Simulation summary

* GeS2 (space group P4_2/nmc, No. 137): HSE06+D3(BJ) computed widest band gap in the vicinity of the Fermi level 2.357 eV, computed energy of the lowest unoccupied state relative to the highest occupied state 2.357 eV; vs expt.: GeS2 (phase not stated): band gap 3.4 eV
* Co3Rh2 (space group R-3m, No. 166): optPBE-vdW magnetic moment 1.2 Bohr magnetons per atom